Simulation summary

* Zn2TeSe (I-42d): HSE electronic dielectric constant 6.75, refractive index (RI) 2.60, Δn 0.008, sub-bandgap reflectance 0.197, electronic part of the polarisability (αel) 15.8 Å³ per formula unit
* CsVCl3 (P6_3/mmc): HSE electronic dielectric constant 2.99, refractive index (RI) 1.73, Δn 0.104, sub-bandgap reflectance 0.071, electronic part of the polarisability (αel) 12.8 Å³ per formula unit
* Ba6PtS5 (C2/m): r2SCAN and r2SCAN+rVV10 electronic dielectric constant 5.00, ionic dielectric constant ε_ion 8.14, refractive index (RI) 2.24, Δn 0.001, sub-bandgap reflectance 0.146, electronic part of the polarisability (αel) 53.2 Å³ per formula unit
* Dy3NTe3 (P21/c): r2SCAN and r2SCAN+rVV10 electronic dielectric constant 8.56, ionic dielectric constant ε_ion 10.1, refractive index (RI) 2.93, Δn 0.176, sub-bandgap reflectance 0.241, electronic part of the polarisability (αel) 33.3 Å³ per formula unit
* cation-ordered rocksalt Li3NbO4: HSE electronic dielectric constant 3.55, refractive index (RI) 1.88, Δn 0.000, sub-bandgap reflectance 0.094, electronic part of the polarisability (αel) 8.12 Å³ per formula unit
* Cs3BP2 (C2/c): HSE electronic dielectric constant 4.25, refractive index (RI) 2.06, Δn 0.354, sub-bandgap reflectance 0.120, electronic part of the polarisability (αel) 26.8 Å³ per formula unit
* Tb2O3 (Ia-3): r²SCAN electronic dielectric constant 3.83, ionic dielectric constant ε_ion 9.24, refractive index (RI) 1.96, Δn 0.000, sub-bandgap reflectance 0.105, electronic part of the polarisability (αel) 8.81 Å³ per formula unit [measured: electronic permittivity 4.5 (cubic C-type), refractive index 1.964 (at 589 nm, only one index listed)]
* perovskite KVF3 (Pm-3m): HSE electronic dielectric constant 2.23, refractive index (RI) 1.49, Δn 0.000, sub-bandgap reflectance 0.039, electronic part of the polarisability (αel) 4.93 Å³ per formula unit
* LiGaAs2O7 (C2): r²SCAN electronic dielectric constant 3.25, refractive index (RI) 1.80, Δn 0.021, sub-bandgap reflectance 0.082, electronic part of the polarisability (αel) 12.7 Å³ per formula unit, highest polar longitudinal optical phonon frequency 1013 cm^-1
* LiClO4·3H2O (P6_3mc): r2SCAN and r2SCAN+rVV10 electronic dielectric constant 2.27, ionic dielectric constant ε_ion 3.41, refractive index (RI) 1.51, Δn 0.048, sub-bandgap reflectance 0.041, electronic part of the polarisability (αel) 9.23 Å³ per formula unit [measured: refractive index 1.4384 (hexagonal, single crystal, at 589 nm, along c, 298 K)]
* Sc2TiVO6 (R3): HSE electronic dielectric constant 5.57, refractive index (RI) 2.36, Δn 0.027, sub-bandgap reflectance 0.164, electronic part of the polarisability (αel) 15.9 Å³ per formula unit
* BiPtSbO6 (P-31c): HSE electronic dielectric constant 5.41, refractive index (RI) 2.33, Δn 0.128, sub-bandgap reflectance 0.159, electronic part of the polarisability (αel) 17.1 Å³ per formula unit
* CuFeF6 (R-3): r2SCAN+U and HSE06 electronic dielectric constant 3.51, ionic dielectric constant ε_ion 4.18, refractive index (RI) 1.87, Δn 0.054, sub-bandgap reflectance 0.092, electronic part of the polarisability (αel) 10.4 Å³ per formula unit
* YAuTe2 (Cm): r2SCAN and r2SCAN+rVV10 electronic dielectric constant 11.7, ionic dielectric constant ε_ion 6.46, refractive index (RI) 3.42, Δn 0.373, sub-bandgap reflectance 0.299, electronic part of the polarisability (αel) 21.6 Å³ per formula unit
* MoO2F2 (Pmc2_1): HSE electronic dielectric constant 2.46, refractive index (RI) 1.57, Δn 0.291, sub-bandgap reflectance 0.049, electronic part of the polarisability (αel) 7.67 Å³ per formula unit
* weberite-type Dy3TaO7 (C222_1): HSE electronic dielectric constant 3.99, refractive index (RI) 2.00, Δn 0.040, sub-bandgap reflectance 0.111, electronic part of the polarisability (αel) 17.4 Å³ per formula unit